DFT results

[B2GP-PLYP-D3(BJ)//ωB97X-D3(BJ)] the gas-phase dissociative ionization e⁻ + GaMeBr → GaMe⁺ + Br + 2 e⁻ (remark: not checked against measurements): thermodynamic threshold energy at 0 K = 10.15 eV
[transition-state theory on r2SCAN+rVV10] a-SiO2, one Xe atom, at one cell's bottleneck, in a ring of 9 Si and 9 O atoms, centred 2.21 Å from the nearest atom of the undisturbed glass, closest contact Xe to O 2.81 Å (remark: not checked against measurements; a learned potential made the glass; uncertain by an order of magnitude or more; a real film may be far more permeable): log10 P at 25 °C for that cell (dilute-gas permeability P in mol/(m·s·Pa)) = -55.3, log10 P at 200 °C for that cell (dilute-gas permeability P in mol/(m·s·Pa)) = -40.2, log10 P at 400 °C for that cell (dilute-gas permeability P in mol/(m·s·Pa)) = -32.6, log10 P at 900 °C for that cell (dilute-gas permeability P in mol/(m·s·Pa)) = -24.8
[HSE06+D3(BJ)//r2SCAN+rVV10] Al_2 supported on Si(100)(2×1)-H, two H per dimer (one on each dimer atom), lowest form found, including any reaction with the surface (remark: the same calculation in r2SCAN+rVV10 missed its lab check; it reacts with the surface, and a lower structure may well be missing): average adatom–adatom binding energy per atom of the cluster, isolated-adatom reference (positive = attractive) = 0.76 eV, E_b/n relative to isolated gas-phase atoms (positive = bound) = 2.08 eV
[PBEsol (partly with r2SCAN force constants) + T-matrix and Boltzmann transport] zinc-blende Ge0.5Si0.5, magnesium replacing germanium, ordered model, charge -2, no free-carrier scattering, 1e20 defects/cm³ (remark: the same calculation in r2SCAN missed its lab check on dopants that give free carriers; the change in the bonds probably reaches beyond the atoms calculated; the real, disordered material conducts heat much less well): lattice thermal conductivity κ_L at 300 K in the mass-only approximation for defect scattering = 80.3 W/mK, LTC at 300 K with the defect modelled solely by changes in interatomic force constants = 43.0 W/mK
[HSE06-D3(BJ)//r2SCAN+rVV10] β-Si3N4(0001) with 6.0 × 10¹⁴ NH2/cm² and 6.0 × 10¹⁴ NH/cm², etch step (*N)2(*NH)HfF + H2O(g) → (*N)2HfF(OH)···*NH2 (H2O adding across the Hf-N back bond (to *NH); Hf in place of the reacting Si atom; the site also has a dative bond to *NH), 1.50 nm² cell: computed energy gap E_g of the thin slab with its surface states prior to the reaction = 4.33 eV, highest occupied level of the slab relative to the vacuum level before reaction = -5.16 eV, lowest unoccupied orbital energy of the initial slab on the absolute vacuum scale = -0.83 eV, computed transition-state bandgap of the thin slab with surface states = 4.41 eV, computed energy gap E_g of the thin slab with its surface states after reaction, before product desorption = 4.43 eV
[DFT-r2SCAN] InGaZnO4 (amorphous, low density, 4.75 g/cm³), O atom (bonded to 3 In; 3.19 Å from the defect) at interstitial H (charge -1; as a hydroxyl; nearest metals In at 2.7 Å, In at 2.8 Å, In at 2.8 Å, Ga at 2.8 Å and Ga at 2.9 Å) (remark: such values missed their lab check; a learned potential made the glass; it may ionize in a larger cell; metals trap two of the electrons, and in HSE06 such forms are almost never as stable as charge +1; includes a lasting rearrangement of the glass): ¹⁷O C_Q = 5.40 MHz, asymmetry parameter of the nuclear quadrupole interaction = 0.69
[PBEsol (partly with r2SCAN force constants) + T-matrix and Boltzmann transport] diamond-cubic Ge in Fd-3m, substitutional zinc atom, charge -2, no free-carrier scattering (remark: the same calculation in r2SCAN missed its lab check on dopants that give free carriers; the host's gap nearly or wholly closes in this functional; sensitive to a small gap between the defect's levels): lattice thermal conductivity at 300 K for a defect concentration of 1 × 10¹⁷ cm⁻³ = 49.9 W/mK, κ_ph (T = 300 K, n_def = 1 × 10¹⁸ cm⁻³) = 49.7 W/mK, phonon thermal conductivity at 300 K and a defect density of 1 × 10¹⁹ cm⁻³ = 47.7 W/mK, lattice contribution to the thermal conductivity at 300 K with 1 × 10²⁰ defects per cm³ = 38.0 W/mK, phononic thermal conductivity at 300 K with 1 × 10²¹ defects per cubic centimetre = 20.7 W/mK
[DFT-r2SCAN] C54 Si2Ti, fluorine at an interstitial site, in the lowest form on its migration path (remark: a rival form or path lies close; not checked against measurements): algebraically smallest eigenvalue of P_ij, the elastic dipole tensor (positive if the crystal expands) = 10.5 eV, second-largest principal component of the elastic dipole tensor (positive if the defect expands the lattice) = 11.2 eV, highest principal component of the elastic dipole tensor, P_max (positive for expansion of the host) = 19.3 eV
[r2SCAN on r2SCAN+rVV10 geometries] borosilicate glass with four B to 15 Si (modelled as Si30B8O72), reaction Si-O + HF → Si-F + H-O of one molecule with one Si-O bond, at one 1.61 Å bond picked as typical, with the attacked Si bonded to 4 O, and the leaving O to 2 Si at an angle of 148° to the bond (remark: not checked against measurements; the glass is a bond-switching model): ΔE(free molecule + empty glass → pre-reaction complex) = -0.33 eV
[a mean-field microkinetic model on RPBE//rev-vdW-DF2 (worse than guessing on published processes)] thermal ALD of Mo on Mo(110) from MoH2(EtCp)2, then chd, doses: 10 Pa for 2 s then 100 Pa for 10 s, with 5 s purges, chd: 1,3-cyclohexadiene (remark: this model missed its lab check; the precursor already loosens a ligand as it lands; the model has no sink for the precursor's carbon, so any that stays limits growth; no growth of Mo, with solid Mo2C favoured; that may be false, as this functional puts deposition too far uphill; not yet steady): net Mo gain per ALD cycle at a substrate temperature of 200 °C = 0.014 atoms/nm²
[DFT-PBEsol] cubic AsCu3S4 in P-43m, r2SCAN structure: areal ballistic conductance for transport normal to the (001) plane = 0.217 ×10¹⁵ S/m², areal ballistic conductance for transport normal to the (110) plane = 0.219 ×10¹⁵ S/m², areal ballistic conductance for transport normal to the (111) plane = 0.215 ×10¹⁵ S/m²
[r2SCAN+rVV10] freestanding ZrO2 membrane with (100) faces and 4 cation layers, derived from the tetragonal P42/nmc polymorph, indexed on a 3.6 × 3.6 × 5.2 Å cell, bare (remark: not checked against measurements; the film left that phase as it relaxed, and what it became depends on the search; the k-mesh can miss a band edge): ionization energy averaged over both surfaces = 6.13 eV, E_ea averaged over the two sides = 2.14 eV, computed band gap (counting any surface states) = 3.99 eV
[LDA on rescaled PBEsol geometries] hexagonal Ru in P63/mmc, (30-32) facet, unreconstructed, terrace ending in a close pair of planes, vicinal to (10-11), second lowest-energy edge termination in PBEsol, whose least coordinated atom is Ru with 6 neighbours (remark: not checked against measurements): surface energy γ = 3.86 J m⁻²
[RPBE + dilute-defect thermodynamics] CaSi2 in R-3m, off-center Ca on Si's site, the 6c Si site whose nearest neighbor is Si at 2.38 Å (remark: not checked against measurements; a host atom left its site as it relaxed): E_f,eff (low T, stoichiometric composition) = 3.74 eV
[TASK] an O vacancy near the interface of Al2O3 on 4H-SiC(0001), 2.9 Å into the amorphous Al2O3 from interface 1, the Si face, (0001), of 4H-SiC against Al2O3, at a site bonded to 3 Al (remark: one site in one model; a metastable level in HSE06; the same calculation in HSE06 missed its lab check): (+1/0) charge transition level above the VBM of 4H-SiC = 0.55 eV
[ωB97X-D3(BJ)] gaseous As(SH)⁺, doublet, cation of: (sulfanyl)arsenic: harmonic wave number ν̃ of vibration 1 of 3 in order of increasing energy = 533 cm-1, harmonic wave number ν̃ of vibration 2 of 3 in order of increasing energy = 756 cm-1, harmonic wave number ν̃ of vibration 3 of 3 in order of increasing energy = 2646 cm-1
[HSE06-D3(BJ)//r2SCAN+rVV10] fluorinated β-Ga2O3(010), θ(F) = 11.6 nm⁻², reaction Ga* + F* + CH3OH(g) → Ga(OCH3)* + HF(g) at a top Ga atom (originally bonded to 3 F and 2 O), 1.37 nm² cell (remark: not checked against measurements; the surface is metastable, as it has a lower form): energy change on ligand uptake = -0.22 eV
[DFT-r2SCAN] A-La2O3, oxygen vacancy, on the O site with 4 La neighbours at a mean 2.39 Å, net spin 0 μB at charge +2 and 1 μB at charge +1, in a metastable form at charge +1: generalised configuration coordinate offset ΔQ between the +2 and +1 charge states = 3.52 amu^½ Å, peak atomic displacement for the +2/+1 charge-state pair = 0.18 Å
[ωB97X-D3(BJ)] gas-phase protolysis Ru(EtCp)(dmpd) + N2H4 → Ru(NH2NH)(dmpd) + EtCpH, EtCpH: 1-ethylcyclopentadiene, dmpd: 2,4-dimethylpentadienyl: activation entropy at 298 K and 1 bar relative to the separated reactants on the singlet surface = -184.8 J/(mol K), ZPE contribution to ΔH‡ relative to the separated reactants on the singlet surface = -8.6 kJ mol⁻¹
[ωB97M-V/SMD//B3LYP-D4] first intermediate in the aqueous cleavage of the Si-O bond of Si(OH)3-OH by HF, 2 further explicit waters, etchant at 1 mol/L, associative path; at this point: adduct: Wiberg index of the scissile Si–O bond to the leaving group = 0.61, net atomic charge of the silicon centre from intrinsic atomic orbitals = 1.92 e, leaving O atom charge (IAO) = -0.85 e, Wiberg bond order (WBO) of the new silicon–fluorine bond = 0.47
[HSE06-D3(BJ)//r2SCAN+rVV10] pristine amorphous HfO2 surface, reaction Hf* + WCl6(g) → [1 W in Hf's place, with 2 Cl adsorbed]* + HfCl4(g) at a top Hf atom (originally bonded to 5 O), 1.19 nm² cell (remark: not checked against measurements; one patch of a glass that a learned potential made): energy change of the conversion reaction = -3.66 eV
[optB88-vdW//rev-vdW-DF2] the reaction SiClF3* → SiF3* + Cl* on Si-terminated TaSi2(10-12) (remark: the same calculation in rev-vdW-DF2 missed its lab check): E_a from the adsorbed reactant = 0.54 eV, apparent activation energy relative to the gas-phase reactant = 0.17 eV
[HSE06-D3(BJ)//r2SCAN+rVV10] amorphous Al2O3 with 7.2 OH per 100 Å² of surface, reaction [C2H5O]* + Mo(cht)(CO)3 → [C2H5O]Mo(cht)(CO)2* + CO (Mo(cht)(CO)3 = tricarbonyl(cycloheptatriene)molybdenum) at a full inhibitor layer of ethanol (bound by EtOH + OH* → C2H5O* + H2O; 5.4 per nm²), 1.11 nm² cell (remark: not checked against measurements; one patch of a glass that a learned potential made; the slab has a lower form): reaction energy with the products still adsorbed, referenced to the separated reactants = 1.33 eV
[HSE06-D3(BJ)//r2SCAN+rVV10] LaF3(0001), reaction La* + 3 F* + 2 pyridine(g) → La vacancy + LaF3(py)2(g) (py = pyridine) at a top La atom (originally bonded to 9 F), 1.33 nm² cell (remark: not checked against measurements): energy change of the overall reaction per etched atom = 3.91 eV